DFT results

We ran r2SCAN on r2SCAN+rVV10 geometries on the reaction Mg-O + NH3 → Mg-NH2 + H-O of one molecule with one Mg-O bond in amorphous CaMgSi2O6 (at one 1.97 Å bond picked for a low product, with the attacked Mg bonded to 4 O, and the leaving O to 1 Si and 2 Mg at angles of 112° and 125° to the bond) (remark: the same calculation in r2SCAN+rVV10 missed its lab check on reaction energies; a learned potential made the glass; other bonds change too; the search is unsure in glasses with a metal; the attacked bond doesn't fully break) and found that its product-state energy with the free molecule plus empty glass as the zero of energy (negative = more stable) is 0.47 eV. We ran RPBE//rev-vdW-DF2 on the splitting of surface-bound MoO₂I into surface-bound MoOI and one oxygen adatom on the molybdenum/silicon-terminated (110) face of tetragonal MoSi₂ (remark: this method puts whole depositions too far uphill) and found that its ΔrE for separately adsorbed species is -0.06 eV. We ran rev-vdW-DF2 on SiCH₃* → CH₃* + Si*, Al/Cu-terminated η2-CuAl(001), axes b < c < a (remark: not checked against measurements) and found that its ΔrE for separately adsorbed species is -0.18 eV. We ran optB88-vdW//rev-vdW-DF2 on cleavage of the Al(C₂H₅)₂–acac bond of adsorbed Al(C₂H₅)₂(acac) on the Al-terminated (100) surface of NiAl (acac: acetylacetonate) (remark: this method puts whole depositions too far uphill) and found that its ΔrE for separately adsorbed species is 0.16 eV. We ran rev-vdW-DF2 on the reaction MoO2NBr* → MoO2Br* + N* on Mo/N-terminated β-Mo2N(001) (remark: this method puts whole depositions too far uphill) and found that its ΔrE for separately adsorbed species is -0.29 eV. When the etch step *HfBr + HBr(g) → *HfBr-Br + H (on 1 O), where Br is shared with Hf (HBr splitting its H-Br bond; once the site has reacted with 1 HBr) on bare monoclinic HfO2(-111) (1.31 nm² cell) is calculated with RPBE//r2SCAN+rVV10 (remark: not checked against measurements; other bonds change too; the product isn't quite the equation's), the energy of reaction, separated reactants to product is -0.21 eV. When the reaction Al(N(CH3)2)Cl2* → AlCl2* + N(CH3)2* on Al/Cu-terminated θ-CuAl2(101) is calculated with r2SCAN+rVV10//rev-vdW-DF2 (remark: this method puts whole depositions too far uphill), the ΔrE for separately adsorbed species is 0.46 eV. We ran optB88-vdW//rev-vdW-DF2 on the decomposition of adsorbed Si₃H₈ to adsorbed SiH₃SiH₂SiH₂ and adsorbed H on silicon-terminated tetragonal WSi₂(112) with 14.5 extra silicon atoms preadsorbed per square nanometer (lateral cell area: 1.24 nm²) (remark: not checked against measurements; the surface itself rearranges; the layer rearranges into a lower form than its reference; an adsorbed state may be short-lived; the search may have missed a lower arrangement of the layer) and found that its ΔrE for separately adsorbed species is -1.30 eV.